DFT results

InGaNBi (No. 156); AM05; formation energy 0.12 eV per atom
AlGaCO (No. 25); DFT-LDA; calculated E_gap 1.10 eV
Zn2HfO4 (No. 12), -0.5% biaxial strain in the (010) plane; MACE-MPA-0+D3(BJ) (machine-learned potential); lowest Γ-point phonon frequency excluding acoustic modes (imaginary reported as negative) 84.18 cm⁻¹
Au3ZnAl2 (No. 123); r2SCAN+rVV10; V/N 15.7 Å^3/atom
TaCo (Pm-3m); HSE06 hybrid DFT (remark: not the ground state; without LO-TO splitting); highest-frequency Γ mode without LO–TO splitting 210 cm⁻¹
LiIrSe2 (No. 164); r2SCAN+D3(BJ)-ATM; calculated smallest direct gap 1.174 eV
La2ScSbTe6 (Cm); r2SCAN+D3(BJ)-ATM; electron effective mass 0.72 mₑ
LiYAuAl (No. 216); r2SCAN meta-GGA; V/N 18.4 Å^3/atom
ordered PbSe0.8Te0.2 (No. 12); HISS (remark: doubtful); orientationally averaged effective hole mass (harmonic average) 0.130 mₑ
cristobalite-type aluminum orthophosphate (No. 82); DD-r2SCANH; calculated smallest direct gap 10.65 eV
Ni2Al (No. 36), at 10 GPa; DFT (PBEsol); lowest Γ-point phonon frequency excluding acoustic modes (imaginary reported as negative) 85.30 cm⁻¹
MgNb2Ni3 (P4/mmm), on the lattice of MgNb2Ir3; r2SCAN meta-GGA (remark: without LO-TO splitting); highest-frequency Γ mode without LO–TO splitting 199 cm⁻¹
PbSeS (No. 31); PET-OMat-S (machine-learned potential); formation energy -0.28 eV per atom
Rh2PdSb (No. 139); HSE06 hybrid DFT; calculated E_gap 0.00 eV
ZnInGaTe3S (No. 1); DFT (PBEsol); formation energy -0.40 eV per atom
MoB2 (P63/mmc), on the lattice of CrB2; DFT (PBEsol); DOS near EF (about ±0.4 eV) 0.204 states/eV per atom
Ti3NbZn2 (No. 123); r2SCAN meta-GGA; lowest Γ-point phonon frequency excluding acoustic modes (imaginary reported as negative) 110.2 cm⁻¹
Be5Co (No. 216); TPSS; calculated E_gap 0.00 eV
MgCd2SSe2 (No. 36); r2SCAN meta-GGA; electron effective mass 0.17 mₑ
MgZn5O6 (P31m); DFT (PBEsol) (remark: doubtful); static dielectric constant ε0 9.1
CaPd2Zn2 (No. 139); r2SCAN+SOC; DOS near EF (about ±0.2 eV) 0.324 states/eV per atom
BaRaSe2 (Pmmn), 2 + 2 superlattice; GAM; static dielectric constant ε0 15.3
Cu3Au-type Ni3In; r2SCAN meta-GGA; lowest Γ-point phonon frequency excluding acoustic modes (imaginary reported as negative) 138.0 cm⁻¹
Ga8PAs3Sb4 (R3m); HISS+SOC (remark: doubtful: the gap is so narrow that the bands may be crossed or inverted); calculated smallest direct gap 0.038 eV
ordered YGa1.5Al1.5 (No. 47); LDA (VWN); DOS near EF (about ±0.2 eV) 0.398 states/eV per atom
AlBP2 (No. 31); HSE06 hybrid DFT; calculated smallest direct gap 1.405 eV
In4LaCd (No. 123); r2SCAN meta-GGA; lowest Γ-point phonon frequency excluding acoustic modes (imaginary reported as negative) 39.34 cm⁻¹
Sr6SeTe5 (No. 12); r2SCAN meta-GGA; formation energy -2.09 eV per atom
Mg2CdZn3Se6 (No. 156); DFT (PBEsol); electron effective mass 0.11 mₑ
MoRu2 (No. 15); MACE-MPA-0 (machine-learned potential); V/N 14.5 Å^3/atom
Ag4Se3 (I41/amd); r2SCAN meta-GGA; DOS near EF (about ±0.4 eV) 0.363 states/eV per atom
PtTe (No. 160); HSEsol; DOS near EF (about ±0.2 eV) 0.343 states/eV per atom